{"compound": "Ti29N30", "space_group": "P3m1", "method": "DFT-r2SCAN", "shear modulus [GPa]": 193, "Young's modulus [GPa]": 474}
{"compound": "Ta4BC3", "space_group": "Pm-3m, cubic", "method": "DFT-r2SCAN", "shear modulus [GPa]": 228, "Young's modulus [GPa]": 554}
{"compound": "SiO2", "space_group": "I-42d, tetragonal", "method": "DFT-r2SCAN", "shear modulus [GPa]": 32, "Young's modulus [GPa]": 68, "experiment": "SiO2 (amorphous): shear modulus 30 GPa (288 K, fibre), Young's modulus 69 GPa (298 K)"}
{"compound": "GaPHCl", "space_group": "P-3m1, trigonal", "method": "r2SCAN+rVV10", "shear modulus [GPa]": 14, "Young's modulus [GPa]": 36}
{"compound": "Fe2VAl", "space_group": "R3m, rhombohedral", "method": "DFT-r2SCAN", "shear modulus [GPa]": 163, "Young's modulus [GPa]": 397}
{"compound": "ordered Rb0.5K0.5YTiSnO6", "space_group": "P2_1, monoclinic", "method": "r2SCAN+rVV10", "shear modulus [GPa]": 52, "Young's modulus [GPa]": 135}
{"compound": "Li2GdAlNb20O32", "space_group": "P1", "method": "DFT-r2SCAN", "shear modulus [GPa]": 57, "Young's modulus [GPa]": 145}
{"compound": "sainfeldite (Ca5(HAsO4)2(AsO4)2·4H2O)", "method": "DFT-r2SCAN", "shear modulus [GPa]": 29, "Young's modulus [GPa]": 74}